Simulation summary

We ran HSE on Zn3In2O6 [#160] (+3% (0001) biaxial strain, out-of-plane dimension fixed) and found that its mean NN distance is 2.036 Å, its shortest bond length from In to its first coordination sphere is 2.026 Å and its maximum first-shell In–neighbour separation r_max is 2.268 Å.
When K3SbS3 (potassium trithioantimonate(III)) [#160] is calculated with AM05, the orientationally averaged electronic relative permittivity ε_r,∞ is 3.938, the orientationally averaged refractive index in the long-wavelength limit is 1.984 and the birefringence n_∥ − n_⊥ relative to the optic axis is -0.197.
We ran r²SCAN on Li2BiIO6 [#225] and found that its average volume per atom is 14 Å^3/atom.
When Au4Al3 [#139] ([110], [001] shear strain component = +1.8%) is calculated with HSE, the DOS within ~0.2 eV of E_F is 0.102 states/eV per atom, the strain energy is 0.809 meV atom⁻¹ and the σ_shear is 0.882 GPa.
We ran r²SCAN on RbBiSTe [#160] and found that its lowest ω_opt(Γ) (< 0 if imaginary) is 47.26 1/cm.
When HfMo3S6Te2 [P3m1] is calculated with vdW-DF3-opt2, the DOS within ~0.4 eV of E_F is 0.202 states/eV per atom.
We ran MACE-MPA-0 (machine-learned potential) on Ba3Zn2Sb4 [#12] (remark: without LO-TO splitting) and found that its ω_max(Γ) is 171 1/cm.
When BaLaNb2O6 [#123] is calculated with MACE-MPA-0 (machine-learned potential), the average volume per atom is 14 Å^3/atom.